Computed values

Compound & Symmetry & Theory & ΔE$_{mix}$ vs. Pmm2 InAl$_{3}$SbAs$_{3}$ and Pmm2 InGa$_{3}$SbAs$_{3}$ [meV per atom] \\
\hline
In$_{2}$AlGa$_{5}$Sb$_{2}$As$_{6}$ & #42 & PBEsol & 5.443 \\